r2SCAN with spin–orbit coupling run on HfAt2O7 (space group Cmcm, No. 63) finished: band gap Eg including spin-orbit coupling (r2SCAN) = 2.39 eV
r2SCAN with spin–orbit coupling run on K2AgIrBr6 (space group R-3) finished: band gap Eg including spin-orbit coupling (r2SCAN) = 1.12 eV
r2SCAN with spin–orbit coupling run on Cu3Na3P2 (space group R-3m, No. 166) finished: band gap Eg including spin-orbit coupling (r2SCAN) = 0.53 eV
r2SCAN with spin–orbit coupling run on C15H18N4 (space group P-1, No. 2) finished: band gap Eg including spin-orbit coupling (r2SCAN) = 1.77 eV